Computed values

| compound | space group | case | method | result |
|---|---|---|---|---|
| cadmium tin sulfide (CdSnS$_2$) | #186 | (11$\bar{2}$0)-oriented surface, thickness t = 10.2 Å | HISS | ionisation energy 5.92 eV |
| Sc2C3N6 | R32 | - | r2SCAN | bulk elastic modulus 96 GPa |